DFT results

monoclinic HfO₂ (P2₁/c, #14), Y_Hf–Va_O center, O site with Hf coordination number 3 and average bond distance 2.08 Å, supercell moment 0 μB for charge -1, 1 μB for charge -2 by DD-r2SCAN (remark: the pair isn't bound at some charges; the host also self-traps holes; such values missed their lab check) → emission FWHM at 0 K for hole capture in charge state -2 0.49 eV
wurtzite AlN (P63mc), Be on Al's site next to a vacancy of N, net spin 0 μB at charge +2 and 1 μB at charge +1 by DFT-r2SCAN (remark: such values missed their lab check) → FWHM at 0 K of the luminescence from electron capture by a centre of charge +2 0.54 eV